DFT results

Crystal & Symmetry & System & Method & Remark & Result \\
\hline
Ti₄Co₃Cu & Pmmm & [100], [010] shear strain component = +3% & r2SCAN meta-GGA & doubtful & frequency of the lowest Γ-point optical mode (negative values denote imaginary frequencies) 60.18 cm⁻¹ \\
RbLa₂TlSe₄ & P-6m2 & - & PET-MAD-S 1.6 (machine-learned potential) & - & G_H 17.48 GPa; polycrystalline Young's modulus (Hill) 44.42 GPa; single-crystal elastic constant C11 60.47 GPa; single-crystal elastic constant C12 23.57 GPa; single-crystal elastic constant C13 19.72 GPa; single-crystal elastic constant C33 46.74 GPa \\
Cs₄MoWO₄S₄ & C2 & - & r2SCAN meta-GGA & - & formation energy from the elements -1.80 eV atom⁻¹ \\
CsKS & R-3m & - & GGA-PBEsol & - & formation energy from the elements -1.06 eV atom⁻¹ \\
Ti3Ni2Ag3 & P-62m & - & r2SCAN+rVV10 & - & formation energy from the elements -0.14 eV atom⁻¹ \\
ScLaNi₄ & F-43m & - & GGA-PBEsol & - & calculated VBM–CBM gap 0.00 eV \\
TiPd2In & Fm-3m & - & DFT-LDA & without LO-TO splitting & highest Γ-point phonon frequency 191 cm⁻¹ \\
ScRu₂GeP & I4mm & using the LaRu₂GeP cell parameters & r2SCAN meta-GGA & - & frequency of the lowest Γ-point optical mode (negative values denote imaginary frequencies) 61.34 cm⁻¹ \\